crystal  case  functional  remark  segregation energy from the sixth atomic layer to the top atomic layer, negative if favourable [eV]  total-energy difference E_2nd layer − E_6th layer [eV]  E(layer 3) − E(layer 6) [eV]  E(layer 4) − E(layer 6) [eV]
clean (110) surface of InP  neutral Si atom on In's site, surface supercell of 1.47 nm²  RPBE//r2SCAN+rVV10  r2SCAN+rVV10 missed its lab check; may include the trapping of the dopant's carrier  -0.58  -0.55  -0.40  -0.03